wurtzite aluminum phosphide, (10-10) facet, 6.7 Å thick
functional: DFT (PBEsol)
electron affinity: 4.04 eV